[r²SCAN+rVV10 with HSE06 band edges] PbTiO3 (110) [Pm-3m] on top of CaI2 (0001) [P-3m1]: valence offset (film less substrate) = 0.606 eV, conduction offset (film less substrate) = -0.966 eV
[r²SCAN+rVV10 with HSE06 band edges] MgAl2Se4 (0001) [R-3m] on top of RuSi (100) [P213]: valence offset (film less substrate) = -1.04 eV, conduction offset (film less substrate) = 0.219 eV